According to r²SCAN+rVV10, an unsupported (001) nanosheet comprising 2 cationic layers of m-ZrO2 (P21/c) (H2O uptake: 2 per 27 Å² per face) (remark: not checked against measurements) has an avg. M–OH bond length (surface OH, bound to 2 cations) of 2.20 angstrom, an average net charge from Bader analysis of surface OH attached to 2 metal centers of -0.71 e, a ⟨M–H2O⟩ bond length for surface H2O on 1 metal center of 2.37 angstrom and an average Bader charge on surface H2O species coordinated to 1 metal atom of 0.01 e.

At the r²SCAN+rVV10 level, a free-standing (111) slab of polar orthorhombic (Pca21) HfO2 with 5 cation layers (bulk polarization along c, 1×2 supercell, OH⁻ on the positive termination and H⁺ on the negative one, each at a coverage of 1 per 90 Å² cell) (remark: not checked against measurements) shows an average bond length of OH coordinated to 2 cations on the negatively polarized surface of 2.19 angstrom and a mean Bader charge of μ_2-OH on the face at the negative end of the polarization of -0.70 e.